Computed values

Within r2SCAN, YNi2Si2 (space group P4/nmm) is found to have an energy of formation of -0.9 eV per atom.
LiCaMnH8 (space group I-4) was studied in r2SCAN, where its energy of formation equals -0.3 eV per atom.
Within r2SCAN, Pt9ZnAl2 (space group P4/mmm) is found to have an energy of formation of -0.6 eV per atom.
Within r2SCAN, GePd4Se8 (space group R-3m, No. 166) is found to have an energy of formation of -0.3 eV per atom.